When BaYAgS3 (#63) is calculated with r2SCAN shifted to the HSE06 gap, the refractive index at long wavelengths is 2.40, the electronic permittivity is 5.75, the refractive index at 589 nm is 2.53, the birefringence at long wavelengths is 0.056, the birefringence at 589 nm is 0.068 and the onset of direct absorption at 1 per μm is 3.07 eV. When BaSr2MgSe4 (Cmcm) is calculated with r2SCAN+rVV10 shifted to the HSE06 gap, the refractive index at long wavelengths is 2.19, the electronic permittivity is 4.79, the refractive index at 589 nm is 2.30, the birefringence at long wavelengths is 0.021, the birefringence at 589 nm is 0.018 and the Abbe number is 15. When LiYAsH (#129) is calculated with r2SCAN shifted to the HSE06 gap, the refractive index at long wavelengths is 3.31, the electronic permittivity is 11.0, the refractive index at 589 nm is 4.93, the birefringence at long wavelengths is 0.076, the birefringence at 589 nm is 1.621 and the onset of direct absorption at 1 per μm is 1.27 eV. When Er2(SO4)3 (Pbcn) is calculated with r2SCAN shifted to the HSE06 gap, the refractive index at long wavelengths is 1.55, the electronic permittivity is 2.40, the refractive index at 589 nm is 1.56, the birefringence at long wavelengths is 0.002, the birefringence at 589 nm is 0.002 and the Abbe number is 70. When Cs2NaAmF6 (#225) is calculated with r2SCAN shifted to the HSE06 gap, the refractive index at long wavelengths is 1.50, the electronic permittivity is 2.24, the refractive index at 589 nm is 1.51, the Abbe number is 87, the onset of direct absorption at 1 per μm is 3.70 eV and the calculated onset above band gap is 0.06 eV. When Cs2BaHgF6 (#225) is calculated with r2SCAN shifted to the HSE06 gap, the refractive index at long wavelengths is 1.54, the electronic permittivity is 2.37, the refractive index at 589 nm is 1.55, the Abbe number is 61, the onset of direct absorption at 1 per μm is 5.71 eV and the calculated onset above band gap is 0.54 eV. When C8H9NO (#2) is calculated with r2SCAN+rVV10 shifted to the HSE06 gap, the refractive index at long wavelengths is 1.77, the electronic permittivity is 3.15, the refractive index at 589 nm is 1.83, the birefringence at long wavelengths is 0.494, the birefringence at 589 nm is 0.568 and the Abbe number is 20. We ran r2SCAN shifted to the HSE06 gap on Ac2HgPuO8 (#10) and found that its refractive index at long wavelengths is 2.35, its electronic permittivity is 5.53, its refractive index at 589 nm is 2.64, its birefringence at long wavelengths is 0.196, its birefringence at 589 nm is 0.450 and its onset of direct absorption at 1 per μm is 1.84 eV.